Simulation summary

| crystal | space group | system | theory | calculated Eg [eV] |
|---|---|---|---|---|
| F3O3SeTl3 | No. 160 | - | revPBE0 | 3.67 |
| Zr6CN4O | C2 | +1.5% biaxial strain in the (001) plane | HSE06 | 0.00 |
| C22H14N2 | No. 14 | at 4 GPa | HSE06+D3 | 2.66 |
| C6H4ClNO | No. 4 | - | r2SCAN+D4 | 0.88 |